Simulation summary

formula  symmetry  theory  electronic density of states near the Fermi level (within about 0.4 eV) [states/eV per atom]
Pt$_{3}$LiPd  P2/m  SCAN  0.742